DFT results

Task: estimate the PET-MAD-S 1.6 (machine-learned potential) result for monoclinic Ge1 O8 Si3 (C2/m, monoclinic) (biaxial ε∥ = +0.75%, (010) plane).
Answer: total energy per atom referenced to zero strain 1.361 meV per atom and ⟨σ∥⟩ (tension positive) 3.443 GPa

Q: What does MACE-MPA-0 (machine-learned potential) give for monoclinic H1 I1 Li6 S2 (C2, monoclinic) (biaxial ε∥ = -3%, (001) plane)?
A: The total energy per atom referenced to zero strain is 5.354 meV per atom and the ⟨σ∥⟩ (tension positive) is -1.550 GPa.

Q: What does vdW-DF-C09 give for orthorhombic Bi1 Cu1 O2 (Immm, orthorhombic) (biaxially strained by -2.25% in the (010) plane, cell otherwise fixed)?
A: The total energy per atom referenced to zero strain is 11.69 meV per atom and the ⟨σ∥⟩ (tension positive) is -5.332 GPa.

Task: estimate the Stillinger-Weber (force field) result for rhombohedral S1 Se1 Zn2 (R3m, rhombohedral) (ε_[1-100] = +0.75%, uniaxial).
Answer: total energy per atom referenced to zero strain 0.314 meV per atom and uniaxial tensile stress (negative in compression) 0.624 GPa